CaIn2SnO6 (R3) | r2SCAN shifted to the HSE06 gap | ordinary index no at 589 nm (E ⊥ c) 2.00 | refractive index along the c axis at 589 nm 1.96